Formula; Case; Method; Remark; Result
MgCp2 adsorbed on β-Si3N4(0001) with 6.0 NH2 and 6.0 NH per nm²; adsorbed without dissociation, 0.67/nm²; r2SCAN+rVV10; partly dissociated, with a bond stretched by over 18%; "energy cost of deforming the surface to its adsorbed geometry 0.25 eV; adsorbate deformation energy 1.27 eV; interaction energy (E_int) of the distorted fragments, adsorbate and surface -2.25 eV; nonlocal dispersion contribution to the adsorption energy -0.51 eV"
V_O–2H complex near the interface of a-HfO₂ on a-In₃GaZn₂O₈; 0.0 Å into the a-HfO₂ from interface 2; HSE06; "one site in one model; includes a wider rearrangement of the stack; a lower structure may be missing; the passivant doesn't stay bonded at the defect; a nearby site is lower; a lower state of another sort isn't counted; not checked against measurements"; "E_bind (>0 if bound) with respect to 2 separate H_i at 5.6 Å inside a-HfO₂, EF at the a-In₃GaZn₂O₈ valence-band maximum -0.70 eV; energy gained by binding 2 separate interstitial H atoms from 5.6 Å into a-HfO₂ (positive if bound), EF at the middle of the a-In₃GaZn₂O₈ band gap -0.70 eV; EB (bound if positive) relative to 2 separate interstitial H atoms at 5.6 Å in a-HfO₂, for EF = E_CBM(a-In₃GaZn₂O₈) -0.70 eV"
isolated neutral Ne–Sb diatomic system; energies in the center-of-mass system, collision at zero impact parameter, lowest state found; scalar-relativistic Hartree-Fock; not checked against measurements; "r_min at 1000 eV 0.501 Å; r_min at 3000 eV 0.3312 Å"
rutile tin dioxide; In–Sb complex (In_Sn–Sb_Sn), charge 0, atom: In with 6 O at 2.11 to 2.19 Å, part of the defect; r2SCAN ΔSCF; such values missed their lab check, which had only other elements; "In 3d core-level binding energy shift relative to substitutional In on the Sn site in charge state -1 0.52 eV; initial-state In 3d binding-energy shift with respect to the In_Sn defect with charge -1 0.53 eV; In 3d XPS shift due to final-state effects (referenced to indium substituting for tin in the -1 charge state) -0.01 eV"